DFT results

Formula	System	Method	Remark	Result
Si$_{3}$H$_{8}$* → SiH$_{3}$SiH$_{2}$* + SiH$_{3}$* on the Si-terminated C49-TiSi$_{2}$(021) surface (a < c < b)	-	RPBE//rev-vdW-DF2	further bonds break past the saddle	energy of the transition state relative to the gas-phase reactant 0.43 eV
splitting of surface-bound CH$_{3}$OH into surface-bound CH$_{3}$O and one H adatom on Ru(0001) with C6H5C2H5 preadsorbed at an areal density of 1.3 nm⁻²	1.59 nm² cell, PhEt: ethylbenzene	RPBE//rev-vdW-DF2	any barrier to entering the layer is left out	energy of the transition state relative to the gas-phase reactant 0.76 eV
elementary step CH$_{3}$CH(CH$_{3}$)OH* → CH$_{3}$CH(CH$_{2}$)OH* + H* on F-covered Ir(111) with 11.6 preadsorbed F atoms per nm²	1.03 nm² of surface per periodic cell	RPBE//rev-vdW-DF2	any barrier to entering the layer is left out	energy of the transition state relative to the gas-phase reactant -0.14 eV
reaction Mo((CH3)3CN)2(N(CH3)2)2* → Mo((CH3)3CN)2(N(CH3)2)* + N(CH3)2* on Mo(110) precovered with 9.1 O per nm²	1.75 nm² of surface per periodic cell	optB88-vdW//rev-vdW-DF2	the same calculation in rev-vdW-DF2 missed its lab check on clean surfaces' barriers; the saddle has no imaginary mode on a rigid slab	energy of the transition state relative to the gas-phase reactant -2.81 eV; energy of the transition state less that on the clean surface, both relative to the gas 1.20 eV
reaction Ir(acac)3* → Ir(CH3C(O)CHC(CH2)O)(acac)2* + H* on Si-terminated IrSi(011) (axes b < a < c)	acac: acetylacetonate	RPBE//rev-vdW-DF2	the barrier may be too low, as DFT didn't follow the whole path	energy of the transition state relative to the gas-phase reactant 2.24 eV
F-transfer step from adsorbed SiH$_{3}$F to the Rh(111) surface, SiH$_{3}$F* → SiH$_{3}$* + F*	-	optB88-vdW//rev-vdW-DF2	the same calculation in rev-vdW-DF2 missed its lab check; it probably has a faster way to split; only an estimate, as no saddle converged; a reactant or product has no intact minimum	energy of the transition state relative to the gas-phase reactant -0.24 eV
Si$_{3}$H$_{8}$(ads) → SiH$_{3}$SiHSiH$_{3}$(ads) + H(ads) on tetragonal MoSi$_{2}$(112) (Si termination, Si precoverage 16.9 nm⁻²)	1.24 nm² of surface per periodic cell	r2SCAN+rVV10//rev-vdW-DF2	the same calculation in rev-vdW-DF2 missed its lab check on clean surfaces' barriers; the layer has a lower arrangement that the search missed; the surface itself rearranges; counts from the reactant's rearranged layer	energy of the transition state relative to the gas-phase reactant -0.19 eV
the reaction Al(C2H5)3* → Al(C2H5)2* + C2H5* on Al-terminated θ-CuAl2(001) precovered with 8.2 Cl per nm²	1.46 nm² cell	r2SCAN+rVV10//rev-vdW-DF2	the same calculation in rev-vdW-DF2 missed its lab check on clean surfaces' barriers; the surface itself rearranges; any barrier to entering the layer is left out	energy of the transition state relative to the gas-phase reactant 0.03 eV
dissociation of SiClI$_{3}$* into SiClI$_{2}$* and I* on the Si-terminated TiSi(210) surface (lattice parameters b < c < a)	-	optB88-vdW//rev-vdW-DF2	the same calculation in rev-vdW-DF2 missed its lab check; it probably has a faster way to split	energy of the transition state relative to the gas-phase reactant -2.27 eV
the reaction SiCl3N(C(CH3)(NCH(CH3)2))(CH(CH3)2)* → SiCl2N(C(CH3)(NCH(CH3)2))(CH(CH3)2)* + Cl* on Si-terminated CoSi2(111)	-	RPBE//rev-vdW-DF2	-	energy of the transition state relative to the gas-phase reactant 2.43 eV
the reaction CH3N(CH3)CH2C(CH3)O* → CH3CCH2N(CH3)CH3* + O* on Al/Ni-terminated NiAl(110)	-	RPBE//rev-vdW-DF2	-	energy of the transition state relative to the gas-phase reactant 0.73 eV
SiH$_{2}$Cl$_{2}$_ads → SiHCl$_{2}$_ads + H_ads on silicon-terminated NiSi$_{2}$(111)	-	RPBE//rev-vdW-DF2	-	energy of the transition state relative to the gas-phase reactant 0.78 eV
the reaction TiI4* → TiI3* + I* on N/Ti-terminated TiN(100)	-	optB88-vdW//rev-vdW-DF2	the same calculation in rev-vdW-DF2 missed its lab check; DFT didn't follow the whole path	energy of the transition state relative to the gas-phase reactant -2.13 eV
the reaction SiBrI3* → SiI3* + Br* on Si-terminated NbSi2(10-12)	-	RPBE//rev-vdW-DF2	the path may rise further; it probably has a faster way to split; only an estimate, as no saddle converged; further bonds break past the saddle	energy of the transition state relative to the gas-phase reactant 0.41 eV
surface reaction SiHCl$_{3}$(ads) → SiCl$_{3}$(ads) + H(ads) on Ni/Si-terminated NiSi(111) with 2.6 Si adatoms per nm²	1.16 nm² of surface per periodic cell	RPBE//rev-vdW-DF2	-	energy of the transition state relative to the gas-phase reactant 0.98 eV; energy of the transition state less that on the clean surface, both relative to the gas 0.26 eV
reaction Al(CH3)2Cl* → Al(CH3)Cl* + CH3* on Al/Co-terminated CoAl(110) precovered with 1.9 (EtCp) per nm²	1.6 nm² of surface per periodic cell	r2SCAN+rVV10//rev-vdW-DF2	the same calculation in rev-vdW-DF2 missed its lab check on clean surfaces' barriers; the slab's lower magnetic state isn't used	energy of the transition state relative to the gas-phase reactant -1.54 eV